First-principles data

- ceria (CeO2) (Fm-3m), C substituting for O, 1 in 32: DFT (r2SCAN) substitution energy E_sub 8.75 eV
- RhCo3 (P63/mmc, hexagonal), neutral carbon interstitial defect, supercell of 24 atoms: BEEF-vdW DOS near EF (about ±0.4 eV) 1.043 states/eV per atom, degree of spin polarisation around EF -37.76 %, maximum atom-resolved spin moment 1.757 μ_B